First-principles data

Q: What does hybrid DFT (HSE06) give for CsIn4I5 in R-3m?
A: The atomic volume is 46.4 Å³/atom.

Q: What does DFT-PBEsol give for Al3Co2Ni3 in Amm2 (P = 5 GPa)?
A: The atomic volume is 10.9 Å³/atom.

Q: What does MACE-MPA-0 (machine-learned potential) give for In3Sn in P63/mmc?
A: The atomic volume is 27.5 Å³/atom.

Q: What does PET-OMAD-S (machine-learned potential) give for Ag2MgSiTe4 in I-42m (uniaxially strained by -0.5% along [110])?
A: The atomic volume is 30.5 Å³/atom.